First-principles data

crystal & symmetry & method & result \\
\hline
CaMnGe & Amm2 & r2SCAN & density 4.24 g/cm³; energy above competing phases 98 meV/atom; cohesive energy 3.59 eV/atom; states at Fermi level 0.43 per eV per atom \\
V3Cr3Si2 & R32 & r2SCAN & net magnetic moment 0.00 μB/atom \\
Rb2GeTe5 & I4/mcm & r2SCAN+rVV10 & net magnetic moment 0.00 μB/atom \\
TlAgO2 & R-3m & r2SCAN+rVV10 & density 8.91 g/cm³; energy above competing phases 4 meV/atom; cohesive energy 3.39 eV/atom; states at Fermi level 0.13 per eV per atom \\
SrLa2FeCrO7 & P4_2nm & r2SCAN+U & net magnetic moment 0.00 μB/atom \\
uranium monoxide & P6_3/mmc & r2SCAN & largest atomic moment 1.92 μB; magnetisation 0.00 T; size of the spin polarisation at Fermi level 0.0 %; lead of parallel spins over the best other order -50 meV per magnetic atom \\
LaNi2Si2N & I4/mmm & r2SCAN & density 6.28 g/cm³; cohesive energy 5.53 eV/atom; states at Fermi level 0.49 per eV per atom \\
Cs2Cr3S4 & Cm & r2SCAN & density 3.71 g/cm³; energy above competing phases -23 meV/atom; cohesive energy 3.74 eV/atom \\